DFT results

tetragonal CdMgCs2P2 (No. 115), neutral interstitial fluorine atom, 24-atom simulation cell, with respect to the elemental phases; SevenNet-l3i5 (machine-learned potential); formation enthalpy -3.73 eV
NbVW2 (F-43m), neutral V vacancy, 32-atom cell, from the pure elements; BLYP (remark: doubtful: it includes the strain energy of another functional's geometry); formation enthalpy 2.16 eV
trigonal MoNa3Cl6 (No. 163), neutral sodium vacancy (site 1 of 2), 40-atom simulation cell, with respect to the elemental phases; BEEF-vdW (remark: doubtful: it includes the strain energy of another functional's geometry); formation enthalpy 3.25 eV
cubic Mn7YO12 (No. 204), neutral oxygen vacancy, 40-atom simulation cell, with respect to the elemental phases; DFT-HSE06 (remark: not the ground state; doubtful: it includes the strain energy of another functional's geometry); formation enthalpy 2.52 eV
triclinic ordered Sn0.6Ge0.4Se2 (No. 2), neutral native tin interstitial, 30-atom simulation cell, with respect to the elemental phases; optB88-vdW (remark: doubtful: it includes the strain energy of another functional's geometry); formation enthalpy -0.02 eV
NaCuZr2F11 (P-1), neutral F vacancy (site 1 of 6), 30-atom cell, from the pure elements; SevenNet-l3i5 (machine-learned potential); formation enthalpy 3.11 eV
tetragonal Pt12Mg3Ge (No. 123), neutral germanium-on-platinum antisite defect (site 2 of 5), 32-atom simulation cell, with respect to the elemental phases; DFT-HSE06 (remark: doubtful: it includes the strain energy of another functional's geometry); formation enthalpy 0.52 eV
triclinic MnKCl3 (No. 2), neutral manganese vacancy, 30-atom simulation cell, with respect to the elemental phases; DFT-r2SCAN; formation enthalpy 4.51 eV